## H2FePO5 [#15], N-for-O substitution (next to 2 H), 5% N
PBEsol+U results
remark: not the ground state
total magnetic moment per cell: 19 Bohr magnetons
maximum local spin moment: 4.347 Bohr magnetons

## KH3Cu2Se2O10 [#12], neutral H vacancy (2-fold site), 36-atom cell
r²SCAN+D3(BJ) results
remark: doubtful
total magnetic moment per cell: 5 Bohr magnetons

## PbCdSnTe3(100) surface [#44], 4.4 Å film
vdW-DF2 results
computed bandgap energy: 0.72 eV

## ZnNi2Se4 [I41/amd], Al substituting for Zn, 1 in 4
HSE12 results
DOS within ~0.4 eV of EF: 0.427 states/eV per atom

## Rb2ZrBr6, film, in (111) orientation,, about 12 Å thick (on the ordered crystal's own axes)
vdW-DF3-opt1 results
computed bandgap energy: 2.70 eV

## Ta2NbIn2S6 [#5]
r2SCAN meta-GGA results
DOS within ~0.4 eV of EF: 0.250 states/eV per atom

## Cs3Ag2Cl3I2 [#139]
HSEsol results
computed bandgap energy: 2.13 eV

## MgSnGe2O6 [#146]
HISS results
computed bandgap energy: 4.76 eV

## Sc3Ru2Ir [P-3m1], (10-10) surface, 11.7 Å film
vdW-DF results
DOS within ~0.2 eV of EF: 0.580 states/eV per atom

## SrHN [I4mm]
HSE12 results
computed direct band gap: 3.440 eV

## NdCoSi3 [#107], Ce-for-Nd substitution, 1 in 5
DFT (PBEsol) results
DOS within ~0.4 eV of EF: 1.344 states/eV per atom
spin polarization P close to the Fermi level: 58.87 %
total magnetic moment per cell: 12.83 Bohr magnetons
maximum local spin moment: 3.096 Bohr magnetons

## Na4CdAs2 [R-3m], neutral Na vacancy (10-fold site), 28-atom cell
DFT-LDA results
remark: doubtful
total magnetic moment per cell: 0.000 Bohr magnetons
maximum local spin moment: 0.000 Bohr magnetons

## ZrNbGa [#139], Cd-for-Ga substitution, 1 in 10
DFT (PBEsol) results
energy of substitution: 1.89 eV

## CoNi2Cu(100) surface [#139], 5.2 Å film
r2SCAN meta-GGA results
surface energy per unit area: 2.19 J/m^2

## In5SnSbAs2Te [P1]
BEEF-vdW results
remark: doubtful: it includes the strain energy of another functional's geometry
formation enthalpy: -0.14 eV per atom

## ScAu, film, in (110) orientation,, about 14 Å thick
optB88-vdW results
work function Φ: 3.27 eV

## TiPt3Si6 [P3m1], (11-20) surface, 3.8 Å film
HSE06 hybrid DFT results
remark: doubtful: it includes the strain energy of another functional's geometry
surface energy per unit area: 1.34 J/m^2

## AcCuF6(11-20) surface [#166], 10.7 Å film
HSE12 results
ionization potential (IP): 11.01 eV

## Zr4FeGa [P4/mcc]
MACE-MPA-0 (machine-learned potential) results
volume per atom: 19.7 A^3/atom

## Mo4Se6TeS [#1]
OFR2 results
DOS within ~0.4 eV of EF: 0.288 states/eV per atom

## V2MoSi [P42/mmc]
PET-OMat-S (machine-learned potential) results
compression modulus: 201 GPa

## TiNi3Si4 [#26], neutral Ni vacancy (8-fold site), 32-atom cell
r2SCAN meta-GGA results
mean outward displacement of first-shell atoms from the defect site: -0.064 Å
maximum atomic displacement in the host lattice: 0.098 Å

## Y3Fe4Ga4(001) surface [#217], 10.9 Å film
DFT (PBEsol) results
remark: doubtful
magnetic moment: 0.15 μB per atom

## YScN2 [#47]
DFT (PBEsol) results
formation enthalpy: -1.93 eV per atom

## CsRb2Na15As6 [#157]
PET-OMAD-S+D3(BJ) (machine-learned potential) results
formation enthalpy: -0.39 eV per atom

## TiS2 [#141], Mo-for-Ti substitution, 1 in 8
MACE-MPA-0 (machine-learned potential) results
energy of substitution: 2.25 eV

## Cd7S2Te5 [#160], Cu-for-Cd substitution (site 6 of 7), 1 in 21
DFT-LDA results
remark: doubtful
total magnetic moment per cell: 0.146 Bohr magnetons
maximum local spin moment: 0.034 Bohr magnetons

## MnCoPtGa, (110) film, about 8 Å thick, with Fe for the outermost Co
r2SCAN meta-GGA results
DOS within ~0.2 eV of EF: 0.395 states/eV per atom
spin polarization P close to the Fermi level: -12.92 %
maximum local spin moment: 4.114 Bohr magnetons

## AgC2S2O6F6 [#2]
DFT-LDA results
computed bandgap energy: 0.00 eV

## CuInSn(100) surface [#129], 11.2 Å film
DFT-LDA results
work function Φ: 4.50 eV

## RbC3O3 [C2/m], neutral C interstitial, 28-atom cell
r2SCAN meta-GGA results
median optical transition energy: 1.802 eV

## Ba2Sr2Bi2S [I4/mmm]
DFT (PBEsol) results
volume per atom: 38.9 A^3/atom